First-principles data

| compound | symmetry | theory | volume per atom [Å3/atom] |
|---|---|---|---|
| In5GaP5As | P3m1 | r²SCAN | 25 |